DFT results

* Ca3MgTiN4 in Pnna: DFT-HSE06 theoretical Eg 3.2 eV
* LiCaCd2 in Fm-3m, wavelength: 350, thickness: 10: PBEsol, for the best-conducting or the mean polarisation lowest plasmon energy for the most conductive or the average polarisation 8.20 eV